Computed values

We ran r²SCAN on an In atom (bonded to 5 O; 3.50 Å from the defect) at interstitial H (charge +1; as a hydroxyl; nearest metals Zn at 2.5 Å, Zn at 2.5 Å, In at 2.8 Å, Zn at 3.4 Å and In at 3.5 Å) in amorphous InGaZnO₄ with a low mass density of 5.53 g cm⁻³ (remark: not checked against measurements; a learned potential made the glass; without the cell's charged background, about 0.2 eV higher per unit of positive charge; with the core hole its sign may differ) and found that its initial-state chemical shift of the In 1s binding energy from its mean in the defect-free film is 0.06 eV and its In 1s BE shift (initial state only, same atom, defective minus pristine) is 0.03 eV.